First-principles data

Task: estimate the r2SCAN meta-GGA result for Zn$_2$Sn$_2$Ge$_2$P$_2$BiAs (space group P1) (periodic 1/1 multilayer).
Answer: electronic DOS in a window of about ±0.4 eV centered on the Fermi energy 0.114 states/eV per atom